Computed values

Q: What does LAK give for InBN$_2$ in P3m1?
A: The hole effective mass (harmonic mean over directions) is 0.478 m₀.